Calculated properties

According to LAK ΔSCF on r2SCAN geometries, a Zn atom (with a share of the trapped electrons; neighbours O at 1.94, 2.03 and 2.13 Å; nearest metal Zn at 2.40 Å; 3.83 Å from the defect) at an O vacancy holding one H (charge -1; as H on metal; the missing O was bonded to 2 In and 2 Zn; nearest metals Zn at 1.8 Å, In at 2.0 Å, In at 2.3 Å, Zn at 2.4 Å and Zn at 3.3 Å) in amorphous In-Zn oxide (In:Zn = 1:3) (remark: not checked against measurements; a learned potential made the glass; it may ionize in a larger cell; metals trap two of the electrons, and in HSE06 such forms are almost never as stable as charge +1; without the cell's charged background, about 0.2 eV higher per unit of positive charge) has a ΔBE(Zn 2p) relative to the Zn mean in the defect-free film of -0.37 eV.
At the HSE06 ΔSCF on r2SCAN geometries level, a Zn atom (with a share of the trapped electrons; neighbours O at 1.91, 2.00 and 2.36 Å; nearest metal Zn at 2.50 Å; 1.67 Å from the defect) at an O vacancy holding one H (charge -1; as H on metal; the missing O was bonded to 1 In, 1 Ga and 2 Zn; nearest metals Zn at 1.7 Å, Zn at 1.8 Å, Ga at 1.8 Å, In at 2.6 Å and Zn at 3.3 Å) in amorphous InGaZnO4 (cooled at 270 K/ps) (remark: not checked against measurements; a learned potential made the glass; it may ionize in a larger cell; metals trap two of the electrons, and in HSE06 such forms are almost never as stable as charge +1; without the cell's charged background, about 0.2 eV higher per unit of positive charge) shows a ΔBE(Zn 2p) relative to the Zn mean in the defect-free film of -0.41 eV.
According to HSE06 ΔSCF on r2SCAN geometries, the nearest metal to an H on metal at an O vacancy holding two H (charge 0) in a-InZnO (In:Zn = 1:2) (remark: not checked against measurements; a learned potential made the glass) has a Zn 2p binding energy minus its mean value in the defect-free film (averaged over 4 Zn sites) of 0.03 eV, a min. ΔBE(Zn 2p) (4 Zn sites, vs. mean Zn BE of the defect-free film) of -0.29 eV, a maximum ΔE$_B$(Zn 2p) over 4 Zn-occupied sites, referenced to the mean for Zn in the defect-free film of 0.31 eV and a 1σ of the Zn 2p CLS (N = 4 sites with Zn as that atom) of 0.25 eV.
According to r2SCAN ΔSCF, a Zn atom (neighbours O at 1.97, 2.04 and 2.12 Å; H at 1.58 Å; nearest metal Zn at 2.78 Å; 1.58 Å from the defect) at an O vacancy holding two H (charge 0; as two H on metals; the missing O was bonded to 1 Ga and 3 Zn; nearest metals Ga at 1.9 Å, Zn at 2.0 Å, Zn at 2.0 Å, Zn at 2.3 Å and Ga at 3.4 Å) in a-InGaZnO (In:Ga:Zn = 1:3:6) (remark: not checked against measurements; a learned potential made the glass) has a ΔBE(Zn 2p) relative to the Zn mean in the defect-free film of 0.87 eV.
At the HSE06 ΔSCF on r2SCAN geometries level, a Zn atom (with a share of the trapped electrons; neighbours O at 1.91, 1.97 and 2.32 Å; nearest metal Zn at 2.48 Å; 4.25 Å from the defect) at interstitial H (charge -1; as a hydroxyl; nearest metals Zn at 2.4 Å, Zn at 2.5 Å, In at 2.6 Å, Zn at 2.7 Å and In at 2.9 Å) in a-InZnO (In:Zn = 1:5) (remark: not checked against measurements; a learned potential made the glass; it may ionize in a larger cell; metals trap two of the electrons, and in HSE06 such forms are almost never as stable as charge +1; without the cell's charged background, about 0.2 eV higher per unit of positive charge) shows a ΔBE(Zn 2p) relative to the Zn mean in the defect-free film of -0.27 eV.
At the HSE06 ΔSCF on r2SCAN geometries level, the complex formed by a substitutional Sn impurity and a substitutional Zn impurity ($\mathrm{Sn_{Si}}$–$\mathrm{Zn_{Si}}$) in diamond cubic Si (charge -2, atom: Zn with 3 Si at 2.31 to 2.32 Å and 1 Sn at 2.52 Å, part of the defect) (remark: such values missed their lab check, which had only other elements; one k-point can split like atoms by about 0.3 eV) shows a Zn 2p core-level shift with respect to Zn_Si in the -2 charge state of 0.05 eV.
According to HSE06 ΔSCF on r2SCAN geometries, a Zn atom (neighbours O at 1.86, 1.94 and 1.95 Å; nearest metal Ga at 3.13 Å; 2.93 Å from the defect) at interstitial H (charge +1; as a hydroxyl; nearest metals Ga at 2.5 Å, Ga at 2.5 Å, Zn at 2.6 Å, Zn at 2.9 Å and Ga at 3.1 Å) in a-GaZnO (Ga:Zn = 5:1) (remark: not checked against measurements; a learned potential made the glass; without the cell's charged background, about 0.2 eV higher per unit of positive charge) has a ΔBE(Zn 2p) relative to the Zn mean in the defect-free film of 1.05 eV.
At the HSE06 ΔSCF on r2SCAN geometries level, a Zn atom (neighbours O at 2.02, 2.10, 2.15 and 2.27 Å; H at 1.69 Å; nearest metal In at 3.01 Å; 1.69 Å from the defect) at an O vacancy holding two H (charge 0; as two H on metals; the missing O was bonded to 1 In and 3 Zn; nearest metals Zn at 1.8 Å, In at 2.1 Å, Zn at 2.1 Å, Zn at 2.6 Å and Zn at 3.5 Å) in amorphous In-Ga-Zn oxide (In:Ga:Zn = 1:1:2) (remark: not checked against measurements; a learned potential made the glass) shows a ΔBE(Zn 2p) relative to the Zn mean in the defect-free film of 0.30 eV.
According to LAK ΔSCF on r2SCAN geometries, a Zn atom (neighbours O at 1.93, 1.97 and 2.00 Å; H at 1.65 Å; nearest metal Zn at 2.94 Å; 1.65 Å from the defect) at an O vacancy holding one H (charge -1; as H on metal; the missing O was bonded to 4 Zn; nearest metals Zn at 1.9 Å, Zn at 2.1 Å, Zn at 2.1 Å, Zn at 2.8 Å and Zn at 3.0 Å) in a-InGaZnO (In:Ga:Zn = 1:1:4) (remark: not checked against measurements; a learned potential made the glass; it may ionize in a larger cell; metals trap two of the electrons, and in HSE06 such forms are almost never as stable as charge +1; without the cell's charged background, about 0.2 eV higher per unit of positive charge) has a ΔBE(Zn 2p) relative to the Zn mean in the defect-free film of 0.04 eV.
According to HSE06 ΔSCF on r2SCAN geometries, a Zn atom (neighbours O at 1.96, 1.97 and 2.14 Å; H at 1.63 Å; nearest metal Zn at 2.90 Å; 1.63 Å from the defect) at interstitial H (charge -1; as H on metal; nearest metals Zn at 1.6 Å, Zn at 1.8 Å, In at 2.6 Å, In at 2.8 Å and Zn at 3.2 Å) in amorphous In-Zn oxide (In:Zn = 1:1) (remark: not checked against measurements; a learned potential made the glass; usually not the lowest form at this charge; includes a lasting rearrangement of the glass; without the cell's charged background, about 0.2 eV higher per unit of positive charge) has a ΔBE(Zn 2p) relative to the Zn mean in the defect-free film of 0.19 eV.
At the PBEsol ΔSCF on HSE06 geometries level, a Zn atom (bonded to 4 O at 1.85 to 2.10 Å; 2.1 Å from the defect's centre; 1.4 Å into the amorphous HfO2 from the interface) at an O vacancy with added 2 F (charge 0; 0.8 Å into the amorphous HfO2 from the interface) in a stack of amorphous InGaZnO$_4$ with an amorphous HfO$_2$ overlayer (remark: atoms' shifts narrowly missed their lab check; one small model of the interface; includes a wider rearrangement of the stack; atoms move off their sites) shows a XPS binding-energy shift of Zn 2p from the same atom's defect-free value of 0.08 eV, an initial-state component of the Zn 2p CLS vs. the same atom in the defect-free cell of 0.18 eV and a contribution of final-state screening to the zinc 2p XPS shift compared with the same atom without the defect of -0.10 eV.
According to r2SCAN ΔSCF, a Zn atom (with a share of the trapped electrons; neighbours O at 2.02, 2.07 and 2.08 Å; nearest metal Zn at 2.51 Å; 1.6 Å from the defect) at an O vacancy (charge 0; the missing O was bonded to 2 In and 2 Zn; nearest metals Zn at 1.6 Å, Zn at 1.7 Å, In at 1.9 Å, In at 2.6 Å and Ga at 3.4 Å) in a-InGaZnO (In:Ga:Zn = 2:1:2) (remark: not checked against measurements; a learned potential made the glass) has a ΔBE(Zn 2p) relative to the Zn mean in the defect-free film of 0.24 eV.
At the PBEsol ΔSCF on HSE06 geometries level, a Zn atom (bonded to 4 O at 1.91 to 2.10 Å; 2.7 Å from the defect's centre; 0.4 Å into the amorphous InGaZnO4 from the interface) at an O vacancy with added 2 H (charge +4; 0.8 Å into the amorphous SiO2 from the interface) in a stack of amorphous InGaZnO$_4$ with an amorphous SiO$_2$ overlayer (remark: atoms' shifts narrowly missed their lab check; one small model of the interface; includes a wider rearrangement of the stack; the passivant doesn't stay bonded at the defect) shows a XPS binding-energy shift of Zn 2p from the same atom's defect-free value of 1.12 eV, an initial-state component of the Zn 2p CLS vs. the same atom in the defect-free cell of 1.17 eV and a contribution of final-state screening to the zinc 2p XPS shift compared with the same atom without the defect of -0.05 eV.
At the LAK ΔSCF on r2SCAN geometries level, a Zn atom (neighbours O at 1.92, 2.04 and 2.05 Å; H at 1.61 Å; nearest metal Ga at 3.00 Å; 1.61 Å from the defect) at interstitial H (charge -1; as H on metal; nearest metals Zn at 1.6 Å, In at 2.2 Å, Ga at 2.2 Å, Ga at 3.3 Å and Zn at 3.6 Å) in a-InGaZnO (In:Ga:Zn = 1:2:1) (remark: not checked against measurements; a learned potential made the glass; usually not the lowest form at this charge; includes a lasting rearrangement of the glass; without the cell's charged background, about 0.2 eV higher per unit of positive charge) shows a ΔBE(Zn 2p) relative to the Zn mean in the defect-free film of -0.11 eV.
At the HSE06 ΔSCF level, a Zn atom (bonded to 4 O at 1.97 to 1.98 Å; 5.6 Å into the ZnO from the interface) in a stack of a-Al$_2$O$_3$ on ZnO(11-20) (remark: atoms' shifts narrowly missed their lab check; one small model of the interface) shows a Zn 2p chemical shift from the average binding energy in the bulk-like region of the ZnO of 0.00 eV.
According to r2SCAN ΔSCF, a Zn atom (with a share of the trapped electrons; neighbours O at 1.92, 2.04 and 2.10 Å; nearest metal In at 2.52 Å; 4.68 Å from the defect) at an O vacancy holding one H (charge -1; as H on metal; the missing O was bonded to 1 In, 1 Ga and 2 Zn; nearest metals Ga at 1.5 Å, Zn at 1.9 Å, Zn at 2.6 Å, In at 2.7 Å and Ga at 3.6 Å) in amorphous In-Ga-Zn oxide (In:Ga:Zn = 1:3:2) (remark: not checked against measurements; a learned potential made the glass; it may ionize in a larger cell; metals trap two of the electrons, and in HSE06 such forms are almost never as stable as charge +1; without the cell's charged background, about 0.2 eV higher per unit of positive charge) has a ΔBE(Zn 2p) relative to the Zn mean in the defect-free film of -0.36 eV.